Simulation summary

crystal & space group & system & theory & remark & substitution energy [eV] \\
\hline
BiTaN$_{2}$S & P$\bar{6}$m2 & Cd on the Bi site (CdBi), 1 in 6 & DFT-LDA & doubtful: it includes the strain energy of another functional's geometry & -0.24 \\
W$_{2}$CoAl$_{5}$ & P4/mmm & Ga on the Al site (GaAl) (next to 8 Al and 4 W), 1 in 20 & DFT (PBEsol) & - & 0.21 \\
W2MoSi6 & C222 & Ta substituting for W, 1 in 8 & PET-OMat-S (machine-learned potential) & - & -0.56 \\
hexagonal ReB2 & P63/mmc & C substituting for B, 1 in 16 & LAK & doubtful: it includes the strain energy of another functional's geometry & 1.60 \\
Ti$_{5}$CN$_{4}$ & I4/m & W on the Ti site (WTi) (next to 2 C and 4 N), 1 in 15 & DFT (PBE) & - & 2.85 \\
AuZnGa & P31m & In on the Au site (InAu) (next to 6 Ga and 3 Zn), 1 in 9 & PET-OMat-S (machine-learned potential) & - & 1.08 \\
GaAl2Sb3 & P3m1 & Sn substituting for Al (site 1 of 2), 1 in 8 & PET-OMat-S (machine-learned potential) & - & 0.64 \\
TiNbAl$_{6}$ & Cmmm & vanadium on the Nb site, 1 in 4 & DFT (PBE) & doubtful: it includes the strain energy of another functional's geometry & 0.62 \\
Hf2SSeTe2 & Cm & I substituting for S (site 2 of 2), 1 in 4 & PBE+D3(BJ) & - & 0.86 \\
ordered Zr$_{0.5}$Ti$_{0.5}$Si & Pmn2$_{1}$ & Ge on the Si site (GeSi) (next to 2 Si, 3 Ti and 4 Zr), 1 in 16 & DFT-LDA & doubtful: it includes the strain energy of another functional's geometry & 0.34 \\
ordered PtTe$_{1.75}$S$_{0.25}$ & P3 & Bi on the Te site (BiTe) (site 2 of 3), 1 in 21 & r2SCAN meta-GGA & doubtful: it includes the strain energy of another functional's geometry & -0.11 \\
As$_{2}$S$_{3}$ & C2/m & C on the As site (CAs) (6-fold site), 1 in 12 & r²SCAN+D3(BJ) & doubtful & 2.64 \\
PtSe & P4$_{2}$/mmc & Sb on the Se site (SbSe), 1 in 16 & DFT-LDA & doubtful: it includes the strain energy of another functional's geometry & 0.98 \\
In5AlN6 & P3m1 & Si substituting for In (site 1 of 5), 1 in 15 & rSCAN & doubtful: it includes the strain energy of another functional's geometry & -2.20 \\
ZrNb$_{2}$CN$_{2}$ & C2/m & Ti on the Zr site (TiZr), 1 in 5 & DFT (PBEsol) & - & 0.02 \\
ordered Hf$_{0.5}$Ti$_{0.5}$N & Pmmm & S on the N site (SN) (next to 2 Hf and 4 Ti), under +0.5% of biaxial strain in the (100) plane ({110} on the underlying cubic axes), 1 in 16 & DFT (PBE) & doubtful: it includes the strain energy of another functional's geometry & 2.61 \\
cubic Laves phase HfMo$_{2}$ & - & Zr on the Hf site (ZrHf), 1 in 8 & PET-OMat-S (machine-learned potential) & - & 0.08 \\
Pt$_{3}$TeSe$_{5}$ & P3m1 & P on the Se site (PSe) (site 3 of 5), 1 in 20 & PET-OMat-S (machine-learned potential) & doubtful: it includes the strain energy of another functional's geometry & 0.54 \\
ordered Cd$_{0.5}$Zn$_{0.5}$O & P3m1 & P on the O site (PO) (next to 4 Zn), 1 in 16 & r2SCAN meta-GGA & - & 4.44 \\
Hf$_{2}$Mn & Fd$\bar{3}$m & Co on the Mn site (CoMn), 1 in 8 & DFT-LDA & doubtful: it includes the strain energy of another functional's geometry & -0.55 \\
NaMo$_{3}$Se$_{3}$ & P6$_{3}$/m & Li on the Na site (LiNa), 1 in 4 & PET-MAD-S 1.6 (machine-learned potential) & - & 0.42 \\
L21 NbRu$_{2}$Al & - & Pb on the Al site (PbAl), 1 in 8 & SevenNet-l3i5 (machine-learned potential) & - & 3.40 \\
Mo & Im$\bar{3}$m & substitutional Pb (PbMo), 1 in 32 & DFT (PBE) & doubtful: it includes the strain energy of another functional's geometry & 2.26 \\
sphalerite-type CdSe & - & In on the Cd site (InCd), 1 in 16 & RPBE & doubtful: it includes the strain energy of another functional's geometry & 0.64 \\